Simulation summary

1. W(CO)4⁻ formation by DEA to W(CO)4(py) with loss of pyridine in the gas phase, py: pyridine: ωB97M-V//ωB97X-D3(BJ) (remark: not checked against measurements) thermodynamic threshold energy at 0 K -0.13 eV
2. gas-phase ion-pair formation e⁻ + Ni(vtms)(CO)3 → Ni(CO)3⁻ + SiMe3(vinyl)⁺ + e⁻, vtms: vinyltrimethylsilane: PBE0-D3(BJ)//ωB97X-D3(BJ) (remark: not checked against measurements; the double hybrid and the other functionals disagree) thermodynamic threshold energy at 0 K 8.50 eV
3. gas-phase dissociative ionization e⁻ + MgCp(iPr) → MgCp⁺ + iPr + 2 e⁻: r2SCAN-D4//ωB97X-D3(BJ) (remark: not checked against measurements) thermodynamic threshold energy at 0 K 8.50 eV
4. gas-phase ion-pair formation e⁻ + Mo(NtBu)(NMe2) → Mo(NtBu)⁻ + NMe2⁺ (rearranged) + e⁻: PBE0-D3(BJ)//ωB97X-D3(BJ) (remark: not checked against measurements) thermodynamic threshold energy at 0 K 8.74 eV
5. gas-phase dissociative electron attachment e⁻ + V(NtBu)H3 → VH3⁻ + NtBu: B2GP-PLYP-D3(BJ)//ωB97X-D3(BJ) (remark: not checked against measurements; the double hybrid and the other functionals disagree) thermodynamic threshold energy at 0 K 3.78 eV
6. electron-induced heterolytic cleavage BH2(NiPr2) → BH(NiPr2)⁺ + H⁻ in the gas phase: PBE0-D3(BJ)//ωB97X-D3(BJ) (remark: not checked against measurements) thermodynamic threshold energy at 0 K 9.60 eV
7. gas-phase dissociative ionization e⁻ + SiMe3(hfac) → SiMe3 + hfac⁺ (rearranged) + 2 e⁻, hfac: hexafluoroacetylacetonato: r2SCAN-D4//ωB97X-D3(BJ) (remark: not checked against measurements) thermodynamic threshold energy at 0 K 14.42 eV
8. the gas-phase dissociative electron attachment e⁻ + Mg(NEtMe)2 → Mg(NEtMe) + NEtMe⁻: B2GP-PLYP-D3(BJ)//ωB97X-D3(BJ) (remark: not checked against measurements) thermodynamic threshold energy at 0 K 2.40 eV
9. the gas-phase dissociative electron attachment e⁻ + TaCl3(OMe) → TaCl3⁻ + OCH3: CCSD(T)//ωB97X-D3(BJ) (remark: not checked against measurements; a ground state's spin is unsure) thermodynamic threshold energy at 0 K 3.21 eV
10. the gas-phase ion-pair formation e⁻ + VCl3(NHtBu) → VCl2(NHtBu)⁺ + Cl⁻ + e⁻: PBE0-D3(BJ)//ωB97X-D3(BJ) (remark: not checked against measurements) thermodynamic threshold energy at 0 K 7.67 eV
11. gas-phase ion-pair formation e⁻ + TeMe(NEt2) → Te(NEt2)⁺ + CH3⁻ + e⁻: ωB97M-V//ωB97X-D3(BJ) (remark: not checked against measurements; a ground state's spin is unsure; spin-contaminated) thermodynamic threshold energy at 0 K 9.34 eV
12. gas-phase dissociative ionization e⁻ + SnCl2(NMe2)2 → SnCl2(NMe2) + NMe2⁺ (rearranged) + 2 e⁻: ωB97M-V//ωB97X-D3(BJ) (remark: not checked against measurements) thermodynamic threshold energy at 0 K 7.90 eV
13. gas-phase dissociative ionization e⁻ + NbCl4(OSiMe3) → NbCl4⁺ + OSiMe3 + 2 e⁻: r2SCAN-D4//ωB97X-D3(BJ) (remark: not checked against measurements) thermodynamic threshold energy at 0 K 11.66 eV
14. dissociative attachment process e + OsO3F2 → O + OsO2F2⁻ in the gas phase: CCSD(T)//ωB97X-D3(BJ) (remark: not checked against measurements; some of this molecule's thresholds have a large triples correction) thermodynamic threshold energy at 0 K 0.56 eV
15. gas-phase ion-pair formation e⁻ + MnCp(CO)2(PH3) → MnCp(CO)(PH3)⁻ + CO⁺ + e⁻: PBE0-D3(BJ)//ωB97X-D3(BJ) (remark: not checked against measurements; the double hybrid and the other functionals disagree) thermodynamic threshold energy at 0 K 15.35 eV
16. the gas-phase dissociative electron attachment e⁻ + GeF4(NH3) → GeF3(NH3)⁻ (as loosely held pieces) + F: CCSD(T)//ωB97X-D3(BJ) (remark: not checked against measurements) thermodynamic threshold energy at 0 K 2.00 eV